Computed values

Q: What does PET-OMAD-S (machine-learned potential) give for K2Pb7 (P-3m1) (remark: doubtful: it relaxed to a cell whose proportions differ from the given one's by over 8%)?
A: The formation energy is -0.1 eV/atom.

Q: What does MACE-MPA-0 (machine-learned potential) give for AlGa2LuO6 (R3)?
A: The formation energy is -2.7 eV/atom.

Task: estimate the PET-MAD-S 1.6+D3(BJ) (machine-learned potential) result for Bi2Se4Zn (R-3m).
Answer: formation energy -0.5 eV/atom

Task: estimate the DFT-LDA result for Mo2Ti (P2_1/m) (remark: doubtful: it includes the strain energy of another functional's geometry).
Answer: formation energy -0.1 eV/atom

Task: estimate the GGA-PBEsol result for a 2D form of 1T-titanium diselenide (layer count 1) (remark: doubtful: it includes the strain energy of another functional's geometry).
Answer: formation energy -1.1 eV/atom

Q: What does GGA-PBEsol give for Au7Cu2Zn3 (P-62m) (remark: doubtful: it includes the strain energy of another functional's geometry)?
A: The formation energy is -0.1 eV/atom.

Task: estimate the SevenNet-l3i5 (machine-learned potential) result for SrCaSnPbO6 (I-4).
Answer: formation energy -1.9 eV/atom

Q: What does MACE-MPA-0 (machine-learned potential) give for Ge2Ni6P (P-62m)?
A: The formation energy is -0.4 eV/atom.

Task: estimate the PET-MAD-S 1.6 (machine-learned potential) result for BeS3Zn2 (P3m1).
Answer: formation energy -1.1 eV/atom

Task: estimate the GGA-PBE result for HgZnSeTe (R3m) (remark: doubtful: it includes the strain energy of another functional's geometry).
Answer: formation energy -0.3 eV/atom

Q: What does SevenNet-0 (machine-learned potential) give for SeTeW (Pm) (remark: doubtful: it includes the strain energy of another functional's geometry)?
A: The formation energy is -0.4 eV/atom.

Q: What does SCAN give for Ta3W5 (Pmmm) (remark: doubtful: it includes the strain energy of another functional's geometry)?
A: The formation energy is -0.1 eV/atom.

Q: What does r2SCAN meta-GGA give for Fe2NiPdPt2 (P1) (remark: doubtful: it includes the strain energy of another functional's geometry)?
A: The formation energy is -0.2 eV/atom.

Task: estimate the PBE+D3(BJ) result for HfS2Se2Ti (P2/m).
Answer: formation energy -1.4 eV/atom

Task: estimate the GGA-PBE result for ordered Sn0.5Si0.5O2 (Cc).
Answer: formation energy -2.0 eV/atom

Q: What does PBE+D3(BJ) give for HfNbS4 (P2/m)?
A: The formation energy is -1.4 eV/atom.